Rb5ClI4 (Immm), (001) face, 12.7 Å film
functional: DFT-HSE06
computed bandgap: 4.16 eV